First-principles data

Task: estimate the r²SCAN-D4//PBE0-D3(BJ) result for the gas-phase reaction WCl6 + NH3 → WCl5(NH2) + HCl (remark: not checked against measurements).
Answer: reaction enthalpy at 298 K 10.4 kJ/mol

Task: estimate the CCSD(T)//PBE0-D3(BJ) result for the gas-phase reaction Sc(NMe2)3 → ScH(NMe2)2 + MeN=CH2 (remark: not checked against measurements).
Answer: reaction enthalpy at 298 K 197.2 kJ/mol

Task: estimate the ωB97M(2)//PBE0-D3(BJ) result for the gas-phase reaction BH2(OH) → BH + H2O (remark: not checked against measurements).
Answer: reaction enthalpy at 298 K 492.6 kJ/mol

Task: estimate the ωB97M-V//ωB97X-D3(BJ) result for the protonolysis reaction MoCl$_{5}$ + HN(CH$_{3}$)$_{2}$ → Mo(N(CH$_{3}$)$_{2}$)Cl$_{4}$ + HCl in the gas phase (remark: this method missed its lab check on transition metals' reaction enthalpies).
Answer: reaction enthalpy at 298 K -43.7 kJ/mol, Gibbs energy of reaction at 100 °C and 1 bar -38.7 kJ/mol, Gibbs energy of reaction at 200 °C and 1 bar -36.7 kJ/mol, Gibbs energy of reaction at 300 °C and 1 bar -34.8 kJ/mol and Gibbs energy of reaction at 400 °C and 1 bar -32.9 kJ/mol

Q: What does ωB97M-V//PBE0-D3(BJ) give for the gas-phase reaction BH2OH → BHO + H2 (remark: not checked against measurements)?
A: The reaction enthalpy at 298 K is 47.5 kJ/mol.

Task: estimate the CCSD(T)//PBE0-D3(BJ) result for the gas-phase reaction Cu(hfac) + H2O → Cu(OH) + Hhfac (hfac: hexafluoroacetylacetonato) (remark: not checked against measurements; a large T1 diagnostic).
Answer: reaction enthalpy at 298 K 150.4 kJ/mol

Q: What does PBE0-D3(BJ) give for the gas-phase reaction Se(nPr)2 → SeH(nPr) + propene (remark: not checked against measurements)?
A: The reaction enthalpy at 298 K is 93.0 kJ/mol and the reaction entropy at 298 K and 1 bar is 184 J/(mol K).

Task: estimate the PW6B95-D3(BJ)//ωB97X-D3(BJ) result for the gas-phase ligand-exchange reaction SiF$_{4}$ + SiH$_{3}$N(CH$_{3}$)$_{2}$ → SiF$_{3}$N(CH$_{3}$)$_{2}$ + SiH$_{3}$F (remark: not checked against measurements).
Answer: reaction enthalpy at 298 K -15.3 kJ/mol

Task: estimate the PBE0-D3(BJ) result for the gas-phase reaction Al(C2H5)2Cl → Al(C2H5)(CH2)Cl + CH3 (remark: not checked against measurements).
Answer: reaction enthalpy at 298 K 340.2 kJ/mol and reaction entropy at 298 K and 1 bar 169 J/(mol K)

Q: What does CCSD(T)//ωB97X-D3(BJ) give for the gas-phase ligand-exchange reaction RhF$_{6}$ + Al(CH$_{3}$)$_{3}$ → Rh(CH$_{3}$)F$_{5}$ + Al(CH$_{3}$)$_{2}$F (remark: not checked against measurements; a large T1 diagnostic; a species has a lower, rearranged form; a species is a high-lying quartet, not what would really form)?
A: The reaction enthalpy at 298 K is -291.3 kJ/mol.

Task: estimate the RPBE//PBE0-D3(BJ) result for the gas-phase reaction PtF3 → PtF2 + F (remark: not checked against measurements; spin-orbit coupling is treated only roughly).
Answer: reaction enthalpy at 298 K 229.2 kJ/mol

Q: What does CCSD(T)//ωB97X-D3(BJ) give for the gas-phase ligand-exchange reaction SiHCl$_{3}$ + BH$_{3}$ → SiH$_{2}$Cl$_{2}$ + BH$_{2}$Cl (remark: not checked against measurements)?
A: The reaction enthalpy at 298 K is -5.5 kJ/mol.

Q: What does r²SCAN-D4//PBE0-D3(BJ) give for the gas-phase reaction Co(acac)2 → Co(acac)(CH3) + CH3C(O)CHCO (acac: acetylacetonate) (remark: not checked against measurements)?
A: The reaction enthalpy at 298 K is 301.5 kJ/mol.

Q: What does PW6B95-D3(BJ)//ωB97X-D3(BJ) give for the gas-phase ligand-exchange reaction InCl$_{3}$ + AlH(CH$_{3}$)$_{2}$ → InHCl$_{2}$ + Al(CH$_{3}$)$_{2}$Cl (remark: not checked against measurements)?
A: The reaction enthalpy at 298 K is -83.6 kJ/mol.

Task: estimate the r²SCAN-D4//ωB97X-D3(BJ) result for the gas-phase abstraction Mo(N(CH3)2)4 + H → Mo(CH3NCH2)(N(CH3)2)3 + H2 (remark: the same calculation in ωB97M-V missed its lab check on transition metals' reaction enthalpies).
Answer: reaction enthalpy at 298 K -161.4 kJ/mol

Task: estimate the PBE0-D3(BJ)//ωB97X-D3(BJ) result for the gas-phase oxidative addition Ir(C2H4)(acac) + H2O → IrH(C2H4)(acac)(OH) (acac: acetylacetonate) (remark: the same calculation in ωB97M-V missed its lab check on transition metals' reaction enthalpies).
Answer: reaction enthalpy at 298 K -111.9 kJ/mol

Q: What does ωB97M-V//PBE0-D3(BJ) give for the gas-phase reaction TaF4(NEt2) → TaF4(NHEt) + C2H4 (remark: not checked against measurements)?
A: The reaction enthalpy at 298 K is 74.6 kJ/mol, the Gibbs energy of reaction at 298 K and 1 bar is 24 kJ/mol, the Gibbs energy of reaction at 500 K and 1 bar is -12 kJ/mol and the Gibbs energy of reaction at 700 K and 1 bar is -48 kJ/mol.

Task: estimate the r²SCAN-D4//PBE0-D3(BJ) result for the gas-phase reaction Al(CH2CHCH2)(CH3)2 → Al(CH2CHCH2)(CH3) + CH3 (remark: not checked against measurements).
Answer: reaction enthalpy at 298 K 299.2 kJ/mol

Q: What does PBE0-D3(BJ)//ωB97X-D3(BJ) give for the gas-phase reaction Al(CH3)3 + cyclo[NHSiH2NHSiH2] → Al(cyclo[NSiH2NHSiH2])(CH3)2 + CH4 (second reactant: a molecular model of a silazane ring of two Si; surface modeled: silicon nitride) (remark: not checked against measurements; a structure keeps a stray imaginary mode)?
A: The reaction enthalpy at 298 K is -121.3 kJ/mol.

Task: estimate the CCSD(T)//ωB97X-D3(BJ) result for the gas-phase formation of Ta(SiCl$_{3}$)F$_{4}$ and HF from TaF$_{5}$ and SiHCl$_{3}$ by silylation (remark: not checked against measurements).
Answer: reaction enthalpy at 298 K 180.1 kJ/mol

Q: What does CCSD(T)//ωB97X-D3(BJ) give for the gas-phase protolysis Cu(Me-amd) + N2H4 → Cu(NH2NH) + HMe-amd (HMe-amd: N,N'-dimethylacetamidine, Me-amd: N,N'-dimethylacetamidinate) (remark: the same calculation in ωB97M-V missed its lab check on transition metals' reaction enthalpies)?
A: The reaction enthalpy at 298 K is 79.4 kJ/mol.

Q: What does r²SCAN-D4//ωB97X-D3(BJ) give for the gas-phase reaction C6H5NH2 + Si(O)(OSiH3)2 → Si(OH)(OSiH3)2(NHC6H5) (second reactant: a molecular model of a silanone, which is an Si=O; surface modeled: silica) (remark: not checked against measurements)?
A: The reaction enthalpy at 298 K is -258.4 kJ/mol.

Q: What does PW6B95-D3(BJ)//ωB97X-D3(BJ) give for the gas-phase protolysis Ti(N(CH3)2)4 + NH3 → Ti(N(CH3)2)3(NH2) + HN(CH3)2 (remark: the same calculation in ωB97M-V missed its lab check on transition metals' reaction enthalpies)?
A: The reaction enthalpy at 298 K is 13.2 kJ/mol.

Q: What does ωB97M-V//PBE0-D3(BJ) give for the gas-phase reaction Zr(vinyl)4 → ZrH(vinyl)3 + C2H2 (remark: not checked against measurements)?
A: The reaction enthalpy at 298 K is 170.7 kJ/mol, the Gibbs energy of reaction at 298 K and 1 bar is 135 kJ/mol, the Gibbs energy of reaction at 500 K and 1 bar is 109 kJ/mol and the Gibbs energy of reaction at 700 K and 1 bar is 83 kJ/mol.

Task: estimate the ωB97M(2)//PBE0-D3(BJ) result for the gas-phase reaction CHCCHO → CHCCO + H.
Answer: reaction enthalpy at 298 K 375.6 kJ/mol

Q: What does PBE0-D3(BJ)//ωB97X-D3(BJ) give for the gas-phase ligand exchange RuOF4 + BH3 → RuH(O)F3 + BH2F (remark: not checked against measurements; a species has a lower, rearranged form)?
A: The reaction enthalpy at 298 K is -184.4 kJ/mol.

Task: estimate the r²SCAN-D4//ωB97X-D3(BJ) result for the gas-phase protolysis WH2Cp2 + HCl → WHCp2Cl + H2 (remark: the same calculation in ωB97M-V missed its lab check on transition metals' reaction enthalpies).
Answer: reaction enthalpy at 298 K -58.9 kJ/mol

Q: What does ωB97M-V//ωB97X-D3(BJ) give for the gas-phase reaction WF6 + Si(OH)(OSiH3)3 → W(OSi(OSiH3)3)F5 + HF (second reactant: a molecular model of a lone silanol; surface modeled: silica) (remark: not checked against measurements)?
A: The reaction enthalpy at 298 K is -13.3 kJ/mol, the Gibbs energy of reaction at 100 °C and 1 bar is 0.8 kJ/mol, the Gibbs energy of reaction at 200 °C and 1 bar is 5.1 kJ/mol, the Gibbs energy of reaction at 300 °C and 1 bar is 9.5 kJ/mol and the Gibbs energy of reaction at 400 °C and 1 bar is 13.8 kJ/mol.

Task: estimate the PW6B95-D3(BJ)//ωB97X-D3(BJ) result for the gas-phase formation of BBr$_{2}$SiH$_{3}$ and HBr from BBr$_{3}$ and SiH$_{4}$ by silylation (remark: not checked against measurements).
Answer: reaction enthalpy at 298 K 77.3 kJ/mol

Q: What does CCSD(T)//PBE0-D3(BJ) give for the gas-phase reaction BiI3 + NH3 → BiI2(NH2) + HI (remark: not checked against measurements)?
A: The reaction enthalpy at 298 K is 116.4 kJ/mol.

Task: estimate the PBE0-D3(BJ) result for the gas-phase reaction CH3CN → CH2CN + H.
Answer: reaction enthalpy at 298 K 384.4 kJ/mol and reaction entropy at 298 K and 1 bar 120 J/(mol K)

Task: estimate the r²SCAN-D4//ωB97X-D3(BJ) result for the gas-phase reaction HfCp2Cl2 + SiH3OSiOSiH3 → Hf(SiCl(OSiH3)2)Cp2Cl (second reactant: a molecular model of a twofold Si, which is a silylene; surface modeled: silica) (remark: not checked against measurements).
Answer: reaction enthalpy at 298 K -117.6 kJ/mol